Calculated properties

At the DFT-r2SCAN level, intermetallic Ni3Sn4 (space group R-3m) (remark: metallic, and in good metals electrons carry most of the heat) shows an electronic thermal conductivity by Wiedemann Franz at 300 K of 100 W/(m K), a bulk over shear modulus of 2.05, a longitudinal sound speed of 4.66 km/s, a transverse sound speed of 2.53 km/s, a mean sound speed of 2.82 km/s, a Debye temperature of 319 K and a minimum lattice thermal conductivity of 0.78 W/(m K). According to DFT-r2SCAN, Nb7As4 (space group C2/m) (remark: metallic, and in good metals electrons carry most of the heat) has an electronic thermal conductivity by Wiedemann Franz at 300 K (PBEsol) of 6.8 W/(m K), a bulk over shear modulus of 2.04, a longitudinal sound speed of 6.12 km/s, a transverse sound speed of 3.33 km/s, a mean sound speed of 3.72 km/s, a Debye temperature of 430 K and a minimum lattice thermal conductivity of 1.1 W/(m K). At the DFT-r2SCAN level, C2 Se1 Te1 Zr4 (space group P-6m2) (remark: metallic, and in good metals electrons carry most of the heat) shows an electronic thermal conductivity by Wiedemann Franz at 300 K of 38 W/(m K), a bulk over shear modulus of 1.45, a longitudinal sound speed of 6.36 km/s, a transverse sound speed of 3.81 km/s, a mean sound speed of 4.21 km/s, a Debye temperature of 484 K and a minimum lattice thermal conductivity of 1.2 W/(m K). At the DFT-r2SCAN level, intermetallic SrAg5In (space group I-4m2) (remark: metallic, and in good metals electrons carry most of the heat) shows an electronic thermal conductivity by Wiedemann Franz at 300 K of 42 W/(m K), a bulk over shear modulus of 3.33, a longitudinal sound speed of 3.45 km/s, a transverse sound speed of 1.60 km/s, a mean sound speed of 1.80 km/s, a Debye temperature of 194 K and a minimum lattice thermal conductivity of 0.49 W/(m K). According to DFT-r2SCAN, intermetallic Ti2TaRh (space group P4/mmm) (remark: metallic, and in good metals electrons carry most of the heat) has an electronic thermal conductivity by Wiedemann Franz at 300 K (PBEsol) of 22 W/(m K), a bulk over shear modulus of 2.51, a longitudinal sound speed of 5.28 km/s, a transverse sound speed of 2.70 km/s, a mean sound speed of 3.02 km/s, a Debye temperature of 357 K and a minimum lattice thermal conductivity of 0.94 W/(m K). At the DFT-r2SCAN level, intermetallic TaVAl (space group Imma) (remark: metallic, and in good metals electrons carry most of the heat) shows an electronic thermal conductivity by Wiedemann Franz at 300 K of 19 W/(m K), a bulk over shear modulus of 1.56, a longitudinal sound speed of 5.84 km/s, a transverse sound speed of 3.43 km/s, a mean sound speed of 3.80 km/s, a Debye temperature of 455 K and a minimum lattice thermal conductivity of 1.1 W/(m K). At the DFT-r2SCAN level, titanium vanadium nitride (TiV2N) (space group P4/nmm) (remark: metallic, and in good metals electrons carry most of the heat) shows an electronic thermal conductivity by Wiedemann Franz at 300 K of 18 W/(m K), a bulk over shear modulus of 2.12, a longitudinal sound speed of 7.50 km/s, a transverse sound speed of 4.04 km/s, a mean sound speed of 4.51 km/s, a Debye temperature of 590 K and a minimum lattice thermal conductivity of 1.7 W/(m K). According to DFT-r2SCAN, D024 HfPd3 (space group P63/mmc) (remark: metallic, and in good metals electrons carry most of the heat) has an electronic thermal conductivity by Wiedemann Franz at 300 K of 62 W/(m K), a bulk over shear modulus of 2.17, a longitudinal sound speed of 4.92 km/s, a transverse sound speed of 2.63 km/s, a mean sound speed of 2.93 km/s, a Debye temperature of 348 K and a minimum lattice thermal conductivity of 0.90 W/(m K).